{"formula": "Fe7Al", "sg": "I4/mmm", "xc": "GGA-PBEsol", "resistivity at 300 K [μΩ cm]": 48.0}
{"formula": "CaTe2O5", "sg": "P2_1/c, monoclinic", "xc": "r²SCAN", "electron Frohlich coupling": 3.56, "electron polaron binding [meV]": 178, "electron polaron mass [m_e]": 2.2, "hole Frohlich coupling": 6.65, "mean longitudinal polar phonon [meV]": 47}
{"formula": "ordered Mg0.2Hg0.8S", "sg": "P3m1, trigonal", "xc": "r2SCAN+rVV10", "volume [Å³ per atom]": 25.0}
{"formula": "Zn2MgBaF8", "sg": "P-1, triclinic", "case": "holes", "xc": "HSE06+SOC", "highest power factor over relaxation time (300 K) [×10¹⁰ W/(m K² s)]": 18, "highest power factor over relaxation time (600 K) [×10¹⁰ W/(m K² s)]": 31, "highest power factor over relaxation time (900 K) [×10¹⁰ W/(m K² s)]": 34}
{"formula": "Ni2SrO4", "sg": "P2_1/m, monoclinic", "xc": "r2SCAN+U", "nearest neighbours (Ni–O) [Å]": 1.86, "nearest neighbours (Sr–O) [Å]": 2.41}
{"formula": "BiLuBa2O6", "sg": "R-3, rhombohedral", "xc": "r²SCAN", "strongest infrared line [cm-1]": 555, "strongest infrared line's intensity [km/mol]": 2129, "total infrared intensity [km/mol]": 8192, "highest polar longitudinal frequency [cm-1]": 647}
{"formula": "sodalite-type tetracalcium trialuminate", "case": "electron transport", "xc": "HSE06+SOC", "Seebeck coefficient at 900 K (doping 1e+18 per cm³) [μV/K]": -541, "Seebeck coefficient at 900 K (doping 1e+19 per cm³) [μV/K]": -344, "Seebeck coefficient at 900 K (doping 1e+20 per cm³) [μV/K]": -161}
{"formula": "TlNaCs2F6", "sg": "Fm-3m, cubic", "xc": "HSE", "electronic permittivity": 2.30, "refractive index": 1.52, "birefringence": 0.000, "reflectance below the gap": 0.042, "electronic polarisability [Å³ per formula unit]": 13.1}